Calculated properties

| formula | space group | method | result |
|---|---|---|---|
| rhombohedral Bi₈Te₃ | R3̄m, rhombohedral | r2SCAN+rVV10 | r2SCAN gain in phonon thermal conductivity at 300 K with all elements monoisotopic 0.3 % |
| rhombohedral Ba₂Hf₇O₁₆ | R3̄, rhombohedral | a fit to the RPA's screening (on r2SCAN's bands) | reciprocal screening length 1.45 Å⁻¹ |